Simulation summary

At the rVV10+U level, MoAg2Te4 in I-42m (remark: doubtful: the gap is so narrow that the bands may be inverted) shows a me* of 0.53 m0.

At the BEEF-vdW level, ordered LiSrAs0.75P0.25 in Pm shows a me* of 0.48 m0.

At the r2SCAN level, Ga4HgAs4S in R3m ((10-10) plane strained biaxially by -2.4%) shows a me* of 0.06 m0.

At the TASK level, Bi2SSe2 in C2/m (remark: doubtful) shows a me* of 0.19 m0.

According to r2SCAN, double perovskite NbLaCa2O6 (-1% [001] uniaxial strain) has a me* of 1.17 m0.

At the r2SCAN level, Sc4Ba3O9 in R-3 (remark: doubtful) shows a me* of 2.16 m0.

According to WC, SnMgNa2Cl6 in R3 (remark: doubtful) has a me* of 1.08 m0.

At the r2SCAN+D3(BJ) level, triclinic magnesium pyrovanadate ((001) plane strained biaxially by +3%) (remark: doubtful) shows a me* of 6.15 m0.